Calculated properties

PBEsol gives Cd2Sb2O7 [Fd-3m] (+1% uniaxial strain along [001]) a ρ_calc of 6.973 g/cm³, a ⟨d_NN⟩ of 2.053 angstrom, a smallest first-neighbour distance of cadmium of 2.239 angstrom, a maximum first-shell Cd–neighbour separation r_max of 2.239 angstrom and an average Poisson strain of -0.293 %. PBEsol predicts that Mn2PtPd [Pmmm] (remark: not the ground state) has a ρ_calc of 11.78 g/cm³, a ⟨d_NN⟩ of 2.677 angstrom, an a-axis length of 2.906 angstrom, a length of lattice vector b of 3.436 angstrom, a c of 5.809 angstrom and a mean Mn-site bond distance (CN = 12) of 2.754 angstrom. PBEsol predicts that fcc Pd has a ρ_calc of 12.12 g/cm³, a ⟨d_NN⟩ of 2.743 angstrom, an a-axis length of 3.879 angstrom and a mean Pd-site bond distance (CN = 12) of 2.743 angstrom. Experiment gives Pd (Fm-3m) a density of 12.02 g/cm³ (at STP) and a = 3.883 Å (fcc, 293 K). PBE gives Mg3PAs [Cmme] a ρ_calc of 2.597 g/cm³, a ⟨d_NN⟩ of 2.624 angstrom, an a-axis length of 8.528 angstrom, a length of lattice vector b of 8.769 angstrom, a c of 6.115 angstrom and a mean first-shell distance at the Mg site of 2.752 angstrom. PBEsol predicts that LaSrBi [Imm2] has a ρ_calc of 6.884 g/cm³, a ⟨d_NN⟩ of 3.366 angstrom, an a-axis length of 4.785 angstrom, a length of lattice vector b of 4.895 angstrom, a c of 17.94 angstrom and a mean first-shell distance at the La site of 3.442 angstrom. PBE predicts that Li4NiF7 [F-43m] (remark: doubtful) has a ρ_calc of 2.553 g/cm³, a ⟨d_NN⟩ of 1.843 angstrom, an a-axis length of 8.296 angstrom and a mean Ni-site bond distance (CN = 6) of 1.924 angstrom. rev-vdW-DF2 gives GeS [Cmcm] a ρ_calc of 4.310 g/cm³, a ⟨d_NN⟩ of 2.387 angstrom, an a-axis length of 3.865 angstrom, a length of lattice vector b of 10.80 angstrom, a c of 3.865 angstrom and a mean S-site bond distance (CN = 5) of 2.666 angstrom. When GeS (amorphous) is measured, the density is 3.31 g/cm³ (freshly precipitated powder). PBEsol predicts that Zr4Ni4GeSi3 [Pm] has a ρ_calc of 7.088 g/cm³, a ⟨d_NN⟩ of 2.470 angstrom, an a-axis length of 6.448 angstrom, a length of lattice vector b of 3.796 angstrom, a c of 7.242 angstrom and an angle between the a and c axes of the conventional cell of 90.21 deg. PBEsol predicts that B2 LaMg [Pm-3m] has a ρ_calc of 4.538 g/cm³, a ⟨d_NN⟩ of 3.385 angstrom, an a-axis length of 3.909 angstrom and a mean Mg-site bond distance (CN = 8) of 3.385 angstrom. Experiment gives it a = 3.98 Å (B2). r2SCAN gives ordered Ag2S0.5Te0.5 [R-3m] a ρ_calc of 7.338 g/cm³, a ⟨d_NN⟩ of 2.691 angstrom, an a-axis length of 4.499 angstrom, a c of 22.89 angstrom and a mean first-shell distance at the Ag site of 2.937 angstrom. Experimentally, Ag2S0.5Te0.5 (cervelleite, P21/c) has a density of 8.53 g/cm³ (X-ray density). PBE+D3(BJ) gives Al3B5As8 [P3m1] a ρ_calc of 4.644 g/cm³, a ⟨d_NN⟩ of 2.123 angstrom, an a-axis length of 3.400 angstrom, a c of 26.23 angstrom and a mean first-shell distance at the As site of 2.257 angstrom. PBE gives InSr2VO6 [P4/mmm] a ρ_calc of 5.477 g/cm³, a ⟨d_NN⟩ of 2.119 angstrom, an a-axis length of 4.054 angstrom, a c of 8.061 angstrom and a mean In-site bond distance (CN = 6) of 2.098 angstrom. rev-vdW-DF2 predicts that ordered WSe1.5Te0.5 [P3m1] (P3m1 order with 15% unlike pairs) has a ρ_calc of 9.324 g/cm³, a ⟨d_NN⟩ of 2.581 angstrom, an a-axis length of 3.359 angstrom and a c of 26.69 angstrom. PBE+D3(BJ) gives In2Te2S [R-3m] a ρ_calc of 6.284 g/cm³, a ⟨d_NN⟩ of 2.870 angstrom, an a-axis length of 4.073 angstrom, a c of 28.52 angstrom and a mean In-site bond distance (CN = 6) of 2.877 angstrom. PBEsol predicts that ZrHfGe2Si2 [C2] has a ρ_calc of 7.810 g/cm³, a ⟨d_NN⟩ of 2.670 angstrom, an a-axis length of 5.111 angstrom, a length of lattice vector b of 8.712 angstrom, a c of 5.174 angstrom and an angle between the a and c axes of the conventional cell of 119.6 deg. PBEsol predicts that GaAl3As3Sb [Imm2] has a ρ_calc of 4.225 g/cm³, a ⟨d_NN⟩ of 2.487 angstrom, an a-axis length of 8.202 angstrom, a length of lattice vector b of 8.211 angstrom and a c of 11.61 angstrom.